Computed values

Formula, Symmetry, Case, Theory, Remark, Result
C7H5NO5, "P-1, #2", -, vdW-DF-cx, -, hole mass (harmonic mean over directions) 3.045 m_e
C2H4O2SSe, "Pc, #7", -, MS-PBEl, -, hole mass (harmonic mean over directions) 1.881 m_e
SbCl5, P63/mmc, at 1.5 GPa, r²SCAN+D4, doubtful, hole mass (harmonic mean over directions) 3.228 m_e
chalcopyrite silver aluminum selenide, -, -, PBEsol, -, hole mass (harmonic mean over directions) 0.331 m_e
Sc3Y2Ga2N7, R3m, -2.4% biaxial strain in the (0001) plane, r2SCAN, -, "hole mass (harmonic mean over directions) 0.590 m_e; energy relative to the unstrained cell 20.68 meV/atom; mean in-plane stress, positive in tension -11.96 GPa"
Cl (chlorine), "Cmce, #64", -, r2SCAN, doubtful, hole mass (harmonic mean over directions) 7.133 m_e
HfSn2SSe5, "P3m1, #156", under uniaxial strain of +1.5% in the [1-100] direction, r²SCAN+D3(BJ), doubtful: two programs disagree under rev-vdW-DF2, hole mass (harmonic mean over directions) 0.623 m_e
BeNa2GeO4, I-4, -, PBEsol, -, hole mass (harmonic mean over directions) 2.044 m_e
CaGeS2O8, "R-3m, #166", -, LDA, -, hole mass (harmonic mean over directions) 1.696 m_e
NaLiV2S4, P-3m1, on the lattice of NaLiTa2S4, r2SCAN, doubtful: the gap is so narrow that the bands may be inverted, hole mass (harmonic mean over directions) 1.102 m_e
As2TeSeBr2, Pm, -, r²SCAN+D3(BJ), -, hole mass (harmonic mean over directions) 1.116 m_e
C4H6I2N2Zn, Cmcm, at 4 GPa, GLLB-SC, doubtful, hole mass (harmonic mean over directions) 0.720 m_e